DFT results

cesium chromium silver arsenide Cs4CrAgAs3 (space group #6) by r2SCAN+rVV10 → density 4.85 g/cm³, energy above competing phases 16 meV/atom, cohesive energy 2.64 eV/atom